DFT results

At the r2SCAN shifted to the HSE06 gap level, Ba1 F6 Pt1 (space group No. 166) shows a refractive index at long wavelengths of 1.66, an electronic permittivity of 2.74, a refractive index at 589 nm of 1.67, a birefringence at long wavelengths of 0.054, a birefringence at 589 nm of 0.057 and a Abbe number of 52.
According to r2SCAN shifted to the HSE06 gap, Ca1 Ga2 O4 (space group No. 227) has a refractive index at long wavelengths of 1.86, an electronic permittivity of 3.45, a refractive index at 589 nm of 1.89, a Abbe number of 43, an onset of direct absorption at 1 per μm of 4.95 eV and a computed onset above band gap of 0.40 eV. Measurements on Ca1 Ga2 O4 (phase not stated) find a refractive index of 1.778 (at 589 nm, greatest principal value).
According to r2SCAN shifted to the HSE06 gap, F4 O1 Zn3 (space group No. 9) has a refractive index at long wavelengths of 1.62, an electronic permittivity of 2.64, a refractive index at 589 nm of 1.64, a birefringence at long wavelengths of 0.038, a birefringence at 589 nm of 0.038 and a Abbe number of 43.
At the r2SCAN+rVV10 shifted to the HSE06 gap level, C7H5BrO3 (space group No. 2) shows a refractive index at long wavelengths of 1.81, an electronic permittivity of 3.28, a refractive index at 589 nm of 1.87, a birefringence at long wavelengths of 0.504, a birefringence at 589 nm of 0.565 and a Abbe number of 18.
According to r2SCAN+rVV10 shifted to the HSE06 gap, Ba6 S8 Zr1 (space group No. 225) has a refractive index at long wavelengths of 2.15, an electronic permittivity of 4.62, a refractive index at 589 nm of 2.27, a Abbe number of 12, an onset of direct absorption at 1 per μm of 3.26 eV and a computed onset above band gap of 0.10 eV.
According to r2SCAN+U shifted to the HSE06 gap, Mg1 Mn2 O4 (space group No. 74) has a refractive index at long wavelengths of 2.35, an electronic permittivity of 5.54, a refractive index at 589 nm of 2.78, a birefringence at long wavelengths of 0.088, a birefringence at 589 nm of 0.464 and an onset of direct absorption at 1 per μm of 1.99 eV.
At the r2SCAN shifted to the HSE06 gap level, Ag1 B2 Hf1 O6 (space group No. 15) shows a refractive index at long wavelengths of 2.23, an electronic permittivity of 4.99, a refractive index at 589 nm of 2.09, a birefringence at long wavelengths of 0.564, a birefringence at 589 nm of 1.301 and an onset of direct absorption at 1 per μm of 1.89 eV.
At the r2SCAN+U shifted to the HSE06 gap level, Cl8 Cr1 In3 Li3 (space group No. 12) shows a refractive index at long wavelengths of 2.00, an electronic permittivity of 4.01, a refractive index at 589 nm of 2.11, a birefringence at long wavelengths of 0.035, a birefringence at 589 nm of 0.031 and an onset of direct absorption at 1 per μm of 2.33 eV.
At the r2SCAN+rVV10 shifted to the HSE06 gap level, NaTcBr5 (space group C2/c) shows a refractive index at long wavelengths of 2.36, an electronic permittivity of 5.56, a refractive index at 589 nm of 2.76, a birefringence at long wavelengths of 0.084, a birefringence at 589 nm of 0.380 and an onset of direct absorption at 1 per μm of 1.84 eV.
According to r2SCAN+rVV10 shifted to the HSE06 gap, Mg2CdZn2Se5 (space group Imm2) has a refractive index at long wavelengths of 2.31, an electronic permittivity of 5.35, a refractive index at 589 nm of 2.46, a birefringence at long wavelengths of 0.006, a birefringence at 589 nm of 0.023 and an onset of direct absorption at 1 per μm of 2.62 eV.
At the r2SCAN+U shifted to the HSE06 gap level, Mn3OF5 (space group C2/m) shows a refractive index at long wavelengths of 1.79, an electronic permittivity of 3.21, a refractive index at 589 nm of 2.04, a birefringence at long wavelengths of 0.454, a birefringence at 589 nm of 0.937 and an onset of direct absorption at 1 per μm of 2.51 eV.
At the r2SCAN shifted to the HSE06 gap level, Ba1 Ir1 O6 Sb1 (space group No. 149) shows a refractive index at long wavelengths of 2.23, an electronic permittivity of 4.96, a refractive index at 589 nm of 1.72, a birefringence at long wavelengths of 0.300, a birefringence at 589 nm of 0.733 and an onset of direct absorption at 1 per μm of 1.77 eV.